Simulation summary

RuIrNi2Cu8 (space group #139) was studied in r2SCAN meta-GGA, where its volume equals 12 Å³/atom.